aluminum oxychloride (space group Pmmn), +2% strain along the [100] axis, no transverse cell relaxation / MACE-MPA-0+D3(BJ) (machine-learned potential) / lowest ω<sub>opt</sub>(Γ) (< 0 if imaginary): 110.8 cm-1
Hg<sub>3</sub>Mg<sub>3</sub>SeTe<sub>5</sub> (space group P3m1) / r²SCAN (remark: doubtful) / computed band gap E<sub>g</sub>: 0.62 eV
Ba2CrNiO6 (space group P4/mmm) / GGA-PBEsol / computed band gap E<sub>g</sub>: 0.00 eV
TiSi<sub>2</sub>O<sub>6</sub> (space group C2) / rigid-ion Morse (force field) / cell volume per atom: 14.4 A^3/atom